DFT results

Formula, Symmetry, Method, Average distance d_avg from Cd to the 5 nearest atoms [Å]
Cd₂VO₄, C2/m, HSE, 2.266